First-principles data

| compound | system | functional | remark | stable charge with the Fermi level at the VBM of amorphous InGaZn4O7 [e] | stable charge with the Fermi level at the CBM of amorphous InGaZn4O7 [e] |
|---|---|---|---|---|---|
| Sn on Zn's site with added H near the interface of amorphous Al2O3 on amorphous InGaZn4O7 | 0.3 Å into the amorphous InGaZn4O7 from interface 1 | hybrid DFT (HSE06) | one site in one model; shallow levels aren't counted; its depth differs with its charge | 3 | 1 |
| O vacancy with added N near the amorphous HfO2/amorphous InGaZn4O7 interface | 6.7 Å deep in a-InGaZn4O7, measured from interface 1 | hybrid DFT (HSE06) | one site in one model; shallow levels aren't counted; includes a wider rearrangement of the stack | 3 | -1 |